First-principles data

We ran HISS on vacant O site near the boundary between non-crystalline HfO2 and non-crystalline SiO2 (5.5 Å into the amorphous HfO2 from interface 1, at a site bonded to 3 Hf, Fermi level at the VBM of amorphous HfO2, against O2 molecules) (remark: one site in one model; a lower structure may be missing; not checked against measurements) and found that its formation energy, charge state +2 is -2.48 eV.
When layered hexagonal GaN alloyed with B (2.08% of the cation sublattice), flat layers imposed (stress-free, one quasi-random Ga47BN48 cell) is calculated with DFT (LDA) (remark: not checked against measurements), the energy above the wurtzite phase is 480.4 meV per formula unit.
We ran r²SCAN+rVV10 on a short-circuited metal-insulator-metal stack (metal: Al(111), insulator: wurtzite Al0.67Sc0.33N(0001)) (8 cation planes thick, ordered alloy with zigzag chains of the rarer cation, fcc Al strained to fit the film, abrupt single-domain model, with 1/3 F added for each outermost cation at its top interface, polarized toward the top interface) (remark: not checked against measurements) and found that its mean out-of-plane polar cation–anion displacement δ_z in the bulk crystal is 0.50 Å.
We ran DFT (PBEsol) on m-HfO2 (space group P21/c) with uncompensated oxygen vacancies at 3.12% of oxygen sites (clamped to the polar phase's (111) plane at +2% biaxial strain, in its own lowest orientation, Hf32O62 cell) (remark: not checked against measurements) and found that its shortest pseudocubic lattice parameter is 4.915 Å, its intermediate axis length of the pseudocubic unit cell is 5.087 Å and its long-axis lattice parameter of the pseudocubic cell is 5.298 Å.
We ran HSE06 on r²SCAN geometries on an O atom (bonded to 1 Ga and 3 Zn; 2.67 Å from the defect) at interstitial H (charge -1; as H on metal; nearest metals Zn at 1.7 Å, Zn at 1.8 Å, Zn at 2.2 Å, Zn at 2.7 Å and Zn at 2.9 Å) in amorphous In-Ga-Zn oxide (In:Ga:Zn = 1:1:4) (remark: such values missed their lab check; a learned potential made the glass; usually not the lowest form at this charge) and found that its C_Q(¹⁷O) is -1.47 MHz.
When N(CH3)2 adlayer on Si-terminated CoSi2(111) (1.12 nm² cell) is calculated with optB88-vdW//rev-vdW-DF2 (remark: not checked against measurements; the surface itself rearranges; a forced packing, past saturation), the average formation energy ΔE_form per adsorbed species at 8.1 adsorbates/nm², with gaseous CH4, NH3 and H2 as references is 2.94 eV.
When the reaction BuSH → SBu* + H* (by S-H scission; BuSH = butanethiol) on bare NiSi(010) surface, indexed in Pnma with b as the shortest axis (1.13 nm² cell) is calculated with r²SCAN+rVV10 (remark: the slab has a lower form), the S–H separation at the saddle point for the bond that breaks is 1.48 Å, the lower bound on the saddle-point imaginary frequency is 233 cm-1 and the zero-point energy of the transition state less that of the separated reactants is -0.08 eV.
We ran DFT (r2SCAN) on a single C atom inserted into amorphous TaN (in one cell, at the highest saddle of the easiest endless path, with nearby atoms N 1.37, Ta 2.04, Ta 2.26, Ta 2.27 Å away, without zero-point energy) (remark: not checked against measurements; for H in metallic glasses such barriers are mostly above the measured ones; a learned potential made the glass) and found that its activation energy of permeation (per atom, from diamond) is 3.59 eV and its diffusion activation energy E_D is 3.79 eV.